Calculated properties

Ti₅Mo₃C₂N₂ [#5], neutral vacancy on the Mo sublattice (V_Mo) (next to 1 C and 2 N), simulation box of 36 atoms / r2SCAN / avg. 1NN radial relaxation around the defect (+ outward, − inward) 0.026 Å / displacement d_max of the most displaced host atom 0.155 Å
Ta₃W₃C₂N₄ [#156], neutral vacancy on the N sublattice (V_N) (site 1 of 4), simulation box of 48 atoms / r2SCAN / avg. 1NN radial relaxation around the defect (+ outward, − inward) -0.002 Å / displacement d_max of the most displaced host atom 0.029 Å
Zr₂Ti₂GeSi [#99], neutral Si on the Ge site (Si_Ge), simulation box of 24 atoms / r2SCAN / avg. 1NN radial relaxation around the defect (+ outward, − inward) -0.020 Å / displacement d_max of the most displaced host atom 0.022 Å
WRhPtNi intermetallic [#119], neutral Ni on the W site (Ni_W), simulation box of 32 atoms / r2SCAN / avg. 1NN radial relaxation around the defect (+ outward, − inward) 0.006 Å / displacement d_max of the most displaced host atom 0.055 Å
Ta₃Cr intermetallic [#123], neutral vacancy on the Ta sublattice (V_Ta) (13-fold site), simulation box of 32 atoms / r2SCAN / avg. 1NN radial relaxation around the defect (+ outward, − inward) -0.035 Å / displacement d_max of the most displaced host atom 0.152 Å
magnesium bismuth oxide (Mg₂BiO₄) [#141], neutral vacancy on the Mg sublattice (V_Mg), simulation box of 28 atoms / r2SCAN / avg. 1NN radial relaxation around the defect (+ outward, − inward) 0.217 Å / displacement d_max of the most displaced host atom 0.318 Å
In₃Ga₅P₆As₂ [#160], neutral vacancy on the In sublattice (V_In) (site 1 of 3), simulation box of 48 atoms / r2SCAN / avg. 1NN radial relaxation around the defect (+ outward, − inward) -0.346 Å / displacement d_max of the most displaced host atom 0.355 Å
Ti4NbCN4 [R-3m], neutral Ti vacancy (next to 6 N), 40-atom cell / r2SCAN / avg. 1NN radial relaxation around the defect (+ outward, − inward) 0.081 Å / displacement d_max of the most displaced host atom 0.146 Å
Mo₂CuAl₉ intermetallic [#149], neutral vacancy on the Al sublattice (V_Al) (site 3 of 4), simulation box of 36 atoms / r2SCAN / avg. 1NN radial relaxation around the defect (+ outward, − inward) -0.019 Å / displacement d_max of the most displaced host atom 0.097 Å
SnGePbSi₅ [#8], neutral vacancy on the Sn sublattice (V_Sn), simulation box of 32 atoms / r2SCAN / avg. 1NN radial relaxation around the defect (+ outward, − inward) -0.481 Å / displacement d_max of the most displaced host atom 1.441 Å
HCuTlSO₅ [#11], neutral vacancy on the O sublattice (V_O) (site 1 of 4), simulation box of 36 atoms / r2SCAN / avg. 1NN radial relaxation around the defect (+ outward, − inward) -0.931 Å / displacement d_max of the most displaced host atom 1.005 Å
Sc4Rh2CoPd [R-3m], neutral Co-on-Pd antisite, 32-atom cell / r2SCAN / avg. 1NN radial relaxation around the defect (+ outward, − inward) -0.032 Å / displacement d_max of the most displaced host atom 0.057 Å
Ir3PtNi4Si8 [Pm], neutral Ni vacancy (site 2 of 4), 32-atom cell / r2SCAN / avg. 1NN radial relaxation around the defect (+ outward, − inward) -0.023 Å / displacement d_max of the most displaced host atom 0.144 Å
V5P3 [P63/mcm], neutral V vacancy (15-fold site), 32-atom cell / r2SCAN (remark: doubtful: the result may have an error that comes from the set-up or the analysis) / avg. 1NN radial relaxation around the defect (+ outward, − inward) -0.006 Å
V₃Cr₅ intermetallic [#65], neutral vacancy on the Cr sublattice (v_Cr) (site 3 of 3), simulation box of 32 atoms / r2SCAN / avg. 1NN radial relaxation around the defect (+ outward, − inward) -0.051 Å / displacement d_max of the most displaced host atom 0.091 Å
Sr₂AuCu₃Sn₄ intermetallic [#115], neutral vacancy on the Sr sublattice (V_Sr), simulation box of 30 atoms / r2SCAN / avg. 1NN radial relaxation around the defect (+ outward, − inward) -0.017 Å / displacement d_max of the most displaced host atom 0.200 Å
strontium magnesium tungsten nitride (SrMg₂WN₄) [#31], neutral vacancy on the N sublattice (V_N) (3-fold site), simulation box of 32 atoms / r2SCAN / avg. 1NN radial relaxation around the defect (+ outward, − inward) 0.009 Å / displacement d_max of the most displaced host atom 0.159 Å
zinc chromium aluminum oxide (Zn₂CrAl₃O₈) [#166], neutral Al on the Zn site (Al_Zn), simulation box of 28 atoms / r2SCAN / avg. 1NN radial relaxation around the defect (+ outward, − inward) -0.136 Å / displacement d_max of the most displaced host atom 0.190 Å
Co₂NiCu₅ intermetallic [#25], neutral Cu on the Ni site (Cu_Ni), simulation box of 32 atoms / PBEsol / avg. 1NN radial relaxation around the defect (+ outward, − inward) 0.010 Å / displacement d_max of the most displaced host atom 0.013 Å
HfNb₃C₂N₂ [#8], neutral C on the N site (C_N) (next to 2 Hf and 4 Nb), simulation box of 32 atoms / r2SCAN / avg. 1NN radial relaxation around the defect (+ outward, − inward) -0.014 Å / displacement d_max of the most displaced host atom 0.061 Å
indium gallium aluminum oxide (InGa₂AlO₆) [#148], neutral vacancy on the Al sublattice (V_Al), simulation box of 40 atoms / r2SCAN / avg. 1NN radial relaxation around the defect (+ outward, − inward) 0.097 Å / displacement d_max of the most displaced host atom 0.452 Å
niobium antimonide (Nb₃Sb) [#223], neutral vacancy on the Sb sublattice (V_Sb), simulation box of 32 atoms / r2SCAN / avg. 1NN radial relaxation around the defect (+ outward, − inward) -0.020 Å / displacement d_max of the most displaced host atom 0.023 Å
Mo2CSi [P-6m2], neutral Si vacancy, 36-atom cell / r2SCAN / avg. 1NN radial relaxation around the defect (+ outward, − inward) 0.002 Å / displacement d_max of the most displaced host atom 0.125 Å
strontium ruthenium rhodium germanide (Sr₂RuRhGe₂) [#115], neutral vacancy on the Sr sublattice (V_Sr), simulation box of 24 atoms / r2SCAN / avg. 1NN radial relaxation around the defect (+ outward, − inward) -0.021 Å / displacement d_max of the most displaced host atom 0.066 Å
zirconium vanadium fluoride (ZrVF₆) [#139], neutral vacancy on the Zr sublattice (v_Zr), simulation box of 32 atoms / r2SCAN / avg. 1NN radial relaxation around the defect (+ outward, − inward) 0.278 Å / displacement d_max of the most displaced host atom 0.286 Å
Nb₆WC₂N₅ [#1], neutral vacancy on the Nb sublattice (V_Nb) (site 5 of 6), simulation box of 28 atoms / r2SCAN / avg. 1NN radial relaxation around the defect (+ outward, − inward) 0.115 Å / displacement d_max of the most displaced host atom 0.207 Å
WPt5 [Cmmm], neutral W vacancy, 36-atom cell / r2SCAN / avg. 1NN radial relaxation around the defect (+ outward, − inward) -0.004 Å / displacement d_max of the most displaced host atom 0.083 Å
iron nickel sulfide (FeNi₃S₄) [#215], neutral vacancy on the Fe sublattice (V_Fe), simulation box of 32 atoms / r2SCAN (remark: doubtful) / avg. 1NN radial relaxation around the defect (+ outward, − inward) -0.183 Å / displacement d_max of the most displaced host atom 0.183 Å
AuAg₁₂In₂Sn intermetallic [#99], neutral vacancy on the Ag sublattice (V_Ag) (site 8 of 8), simulation box of 32 atoms / r2SCAN / avg. 1NN radial relaxation around the defect (+ outward, − inward) -0.030 Å / displacement d_max of the most displaced host atom 0.052 Å
La2AuZn4Al3 [P-4m2], neutral Al vacancy (5-fold site), 30-atom cell / r2SCAN / avg. 1NN radial relaxation around the defect (+ outward, − inward) -0.112 Å / displacement d_max of the most displaced host atom 0.434 Å
yttrium silver hafnium sulfide (YAgHfS₄) [#74], neutral vacancy on the Y sublattice (V_Y), simulation box of 28 atoms / r2SCAN / avg. 1NN radial relaxation around the defect (+ outward, − inward) -0.015 Å / displacement d_max of the most displaced host atom 0.168 Å
TaW₅Mo₂ intermetallic [#55], neutral vacancy on the W sublattice (V_W) (site 3 of 3), simulation box of 32 atoms / r2SCAN / avg. 1NN radial relaxation around the defect (+ outward, − inward) -0.032 Å / displacement d_max of the most displaced host atom 0.059 Å